Calculated properties

Task: estimate the DFT (r2SCAN) result for ScMn₂Al₅ [#139] (under biaxial strain of +0.8% in the (001) plane).
Answer: volume per atom 15.6 A^3/atom

Q: What does TASK give for Lu₂O₃ (lutetium(III) oxide) [#63] (under biaxial strain of -3% in the (010) plane) (remark: doubtful)?
A: The photon energy at which the absorption coefficient reaches 10 μm⁻¹ is 5.185 eV.

Task: estimate the HSEsol+SOC result for ZrAu₄ [#87].
Answer: D(E) averaged from about 0.2 eV below to about 0.2 eV above EF 0.256 states/eV per atom

Task: estimate the MEAM (force field) result for Mn3Fe2Co2 [R3m] (+1% biaxial strain in the (0001) plane, other dimensions held).
Answer: E_strain 2.699 meV/atom and average in-plane normal stress (+ tensile, − compressive) 3.595 GPa

Task: estimate the DFT (LDA) result for Nb₃Pd₂ [#139] (remark: doubtful: it includes the strain energy of another functional's geometry).
Answer: enthalpy of formation -0.27 eV atom⁻¹

Q: What does DFT-PBEsol give for Co2FeSi [P4/mmm]?
A: The volume per atom is 10.6 A^3/atom.

Q: What does PBEsol+DMFT give for RuNi₂Pt₂Pd [#123] (under biaxial strain of -1% in the (001) plane)?
A: The theoretical VBM–CBM gap is 0.00 eV.

Q: What does DFT (r2SCAN) give for Cu₈Ga [#139] (+2% strain along [001], no Poisson relaxation)?
A: The average distance from each atom to its closest neighbor is 2.526 Å, the distance from copper to the closest atom in its first coordination shell is 2.513 Å and the distance from Cu to its farthest first-shell neighbor is 2.598 Å.